{"compound": "H2O2 adsorbed on Rh(111) precovered with 3.0 CH2CHCH2 per nm²", "system": "1.01 nm² cell", "method": "rev-vdW-DF2", "remark": "this method missed its lab check on clean surfaces; an adsorbed state may be short-lived", "change in adsorption energy from the clean surface (positive if weaker) [eV]": 0.04}
{"compound": "adsorbed HI on Mo(110) with preadsorbed CH2CHCHCH2 at 1.8 per nm²", "system": "simulation cell of 1.12 nm² in the surface plane", "method": "rev-vdW-DF2", "remark": "this method missed its lab check on clean surfaces; an adsorbed state may be short-lived; the layer has a lower arrangement that the search missed", "change in adsorption energy from the clean surface (positive if weaker) [eV]": 0.06}
{"compound": "Ir(hfac)(CO)2 adsorbed on Ir(211) precovered with 7.7 CO per nm²", "system": "1.82 nm² cell, hfac: hexafluoroacetylacetonate", "method": "optB88-vdW//rev-vdW-DF2", "remark": "the same calculation in rev-vdW-DF2 missed its lab check on clean surfaces; it may split as it lands; an adsorbed state may be short-lived", "change in adsorption energy from the clean surface (positive if weaker) [eV]": 2.70}
{"compound": "RuCl2(CO)3 on Cl/Ru(0001) at an Cl precoverage of 3.9 atoms/nm²", "system": "simulation cell of 1.02 nm² in the surface plane", "method": "r2SCAN+rVV10//rev-vdW-DF2", "remark": "the same calculation in rev-vdW-DF2 missed its lab check on clean surfaces; the layer rearranges into a higher form than its reference, and a lower one may exist; an adsorbed state may be short-lived; it may split as it lands", "change in adsorption energy from the clean surface (positive if weaker) [eV]": 0.89}
{"compound": "adsorbed SiHCl3 on the Ni-terminated δ-phase Ni2Si(100) slab (lattice parameters b < a < c) with a preadsorbed Si coverage of 13.4 nm⁻²", "system": "simulation cell of 1.05 nm² in the surface plane", "method": "rev-vdW-DF2", "remark": "this method missed its lab check on clean surfaces; an adsorbed state may be short-lived; it may split as it lands; it binds differently on the clean surface", "change in adsorption energy from the clean surface (positive if weaker) [eV]": 1.09}
{"compound": "WCl5 on Si-terminated tetragonal WSi2(112) with 5.6 preadsorbed I atoms per nm²", "system": "simulation cell of 1.24 nm² in the surface plane", "method": "RPBE//rev-vdW-DF2", "remark": "the same calculation in rev-vdW-DF2 missed its lab check on clean surfaces; the surface itself rearranges; the layer rearranges into a higher form than its reference, and a lower one may exist; the layer has a lower arrangement that the search missed; may include a further rebuilding of the surface; it binds differently on the clean surface", "change in adsorption energy from the clean surface (positive if weaker) [eV]": 2.70}
{"compound": "Al(CH3)2Cl adsorbed on Al/Co-terminated CoAl(110) precovered with 6.6 CO per nm²", "system": "0.91 nm² cell", "method": "RPBE//rev-vdW-DF2", "remark": "the same calculation in rev-vdW-DF2 missed its lab check on clean surfaces; an adsorbed state may be short-lived; it may split as it lands; it binds differently on the clean surface", "change in adsorption energy from the clean surface (positive if weaker) [eV]": 0.74}
{"compound": "Si2Cl6* on Si-terminated CoSi2(111) at a preadsorbed Cp coverage of 3.4 nm⁻²", "system": "simulation cell of 1.49 nm² in the surface plane", "method": "RPBE//rev-vdW-DF2", "remark": "the same calculation in rev-vdW-DF2 missed its lab check on clean surfaces; the search may have missed a lower arrangement of the layer; the clean surface's cell may differ in width", "change in adsorption energy from the clean surface (positive if weaker) [eV]": 0.20}
{"compound": "Cu(hfac)(vtms) adsorbed on Al-terminated θ-CuAl2(001) precovered with 5.5 C2H5 per nm²", "system": "1.83 nm² cell, hfac: hexafluoroacetylacetonate, vtms: vinyltrimethylsilane, SiC5H12", "method": "RPBE//rev-vdW-DF2", "remark": "the same calculation in rev-vdW-DF2 missed its lab check on clean surfaces; the surface itself rearranges; it may split as it lands; it binds differently on the clean surface", "change in adsorption energy from the clean surface (positive if weaker) [eV]": 1.66}
{"compound": "Si2Cl6 adsorbed on Si-terminated tetragonal MoSi2(112) precovered with 1.8 C6H6 per nm²", "system": "1.65 nm² cell", "method": "rev-vdW-DF2", "remark": "this method missed its lab check on clean surfaces; the clean surface's cell may differ in width", "change in adsorption energy from the clean surface (positive if weaker) [eV]": -0.16}
{"compound": "SiH2Cl adsorbed on Ni/Si-terminated NiSi(111) precovered with 1.9 dmap per nm²", "system": "1.54 nm² cell, dmap: 1-dimethylamino-2-propoxide", "method": "r2SCAN+rVV10//rev-vdW-DF2", "remark": "the same calculation in rev-vdW-DF2 missed its lab check on clean surfaces; the layer has a lower arrangement that the search missed; the clean surface's cell may differ in width", "change in adsorption energy from the clean surface (positive if weaker) [eV]": 0.09}
{"compound": "Ti(C6H6)2 adsorbate on a C54-type TiSi2(111) slab with Si termination and 3.9 preadsorbed N(CH3)2 per nm²", "system": "simulation cell of 1.82 nm² in the surface plane", "method": "r2SCAN+rVV10//rev-vdW-DF2", "remark": "the same calculation in rev-vdW-DF2 missed its lab check on clean surfaces; it binds differently on the clean surface", "change in adsorption energy from the clean surface (positive if weaker) [eV]": 0.57}
{"compound": "Ni(CO)4 adsorbate on the NiAl(110) slab with mixed Al–Ni termination and a pre-existing adlayer of 6.4 CO units per nm²", "system": "simulation cell of 0.94 nm² in the surface plane", "method": "r2SCAN+rVV10//rev-vdW-DF2", "remark": "the same calculation in rev-vdW-DF2 missed its lab check on clean surfaces; an adsorbed state may be short-lived; it binds differently on the clean surface", "change in adsorption energy from the clean surface (positive if weaker) [eV]": 1.71}
{"compound": "HCl* on Si-terminated PtSi(011) (b < a < c) at a preadsorbed Pt coverage of 7.6 nm⁻²", "system": "simulation cell of 1.58 nm² in the surface plane", "method": "optB88-vdW//rev-vdW-DF2", "remark": "the same calculation in rev-vdW-DF2 missed its lab check on clean surfaces; an adsorbed state may be short-lived; the layer has a lower arrangement that the search missed; it binds differently on the clean surface", "change in adsorption energy from the clean surface (positive if weaker) [eV]": -0.11}
{"compound": "SiH3SiHSiH3* on Si-terminated IrSi(011) (b < a < c) at a preadsorbed F coverage of 5.1 nm⁻²", "system": "simulation cell of 1.57 nm² in the surface plane", "method": "optB88-vdW//rev-vdW-DF2", "remark": "the same calculation in rev-vdW-DF2 missed its lab check on clean surfaces; a bond is so stretched that an adsorbate may be little more than its pieces; an adsorbed state may be short-lived; an adsorbate has partly split", "change in adsorption energy from the clean surface (positive if weaker) [eV]": 0.22}
{"compound": "AlH3(N(CH3)3) adsorbed on Al/Sc-terminated Al3Sc(111) precovered with 2.5 Me-amd per nm²", "system": "2.03 nm² cell, Me-amd: N,N'-dimethylacetamidinate", "method": "r2SCAN+rVV10//rev-vdW-DF2", "remark": "the same calculation in rev-vdW-DF2 missed its lab check on clean surfaces; the layer rearranges into a higher form than its reference, and a lower one may exist; it may split as it lands; an adsorbed state may be short-lived; the clean surface's cell may differ in width", "change in adsorption energy from the clean surface (positive if weaker) [eV]": 0.53}